| crystal | space group | case | theory | remark | result |
|---|---|---|---|---|---|
| Ti5Pt5Ge3Si2 | R3m | -1.2% biaxial strain in the (0001) plane | SevenNet-0 (machine-learned potential) | - | E(ε) − E(0) 1.905 meV/atom; average in-plane stress (tensile positive) -1.437 GPa |
| CdSn₃S₄ | P4mm | under an applied pressure of 6 GPa | LDA | - | V/N 19.6 A^3/atom |
| BaSnTi₂O₆ | P4/mmm | - | PBE | doubtful | average electron effective mass 0.63 mₑ |
| TiTa4Ru5 | P4/mmm | - | PET-OMAD-S (machine-learned potential) | - | minimum optical phonon frequency ω_min at the Γ point (imaginary modes negative) 45.73 cm-1 |
| Co₃PdB₂ | Fmm2 | ferromagnetic configuration | PBEsol | - | V/N 9.2 A^3/atom |
| AgCoOS | R3m | - | MACE-MPA-0 (machine-learned potential) | without LO-TO splitting | highest optical phonon frequency at Γ 318 cm-1 |
| HfWN₂ | P6̄m2 | [11̄00] axis strained uniaxially by +3% | r2SCAN | - | cell parameter a 3.214 Å; lattice parameter c 10.15 Å; crystallographic density Dx 14.57 g/cc; mean NN distance 2.195 Å; min. W–1NN distance 2.167 Å; longest W–X distance (X = first-shell neighbor) 2.281 Å |
| ordered ZnS₀.₇₅Se₀.₂₅ | P3m1 | +2% (0001) biaxial strain, out-of-plane dimension fixed | Stillinger-Weber (force field) | - | E(ε) − E(0) 9.193 meV/atom; average in-plane stress (tensile positive) 3.503 GPa |
| tungsten telluride | - | nanosheet | PBE | - | electron work function 4.43 eV |
| LiSrHfBiO₆ | F4̄3m | - | PBE0 | - | calculated direct gap Eg,dir 4.072 eV |
| ordered Sn₀.₁₂₅Ge₀.₇₅Si₀.₁₂₅ | P3m1 | [0001] axis strained uniaxially by -1.5% | GFN1-xTB (tight binding) | - | E(ε) − E(0) 1.832 meV/atom; uniaxial stress (+ tensile, − compressive) -1.546 GPa |
| CSi₃ | R3m | - | PET-OMat-S (machine-learned potential) | without LO-TO splitting | highest optical phonon frequency at Γ 717 cm-1 |
| SnHfO₄ | Cmmm | - | PBEsol | - | minimum optical phonon frequency ω_min at the Γ point (imaginary modes negative) 119.2 cm-1; mean clamped-ion dielectric constant 4.523 |
| tin(IV) sulfide | - | nanosheet | HSE06@PBE | - | calculated direct gap Eg,dir 2.616 eV |
| double perovskite Ba₂CaTeO₆ | - | under an applied pressure of 6 GPa | r2SCAN+SOC | - | calculated direct gap Eg,dir 4.596 eV |
| Ga₂AlPAs₂ | P3m1 | -1.5% (112̄0) biaxial strain | MACE-MPA-0 (machine-learned potential) | - | E(ε) − E(0) 4.835 meV/atom; average in-plane stress (tensile positive) -2.312 GPa |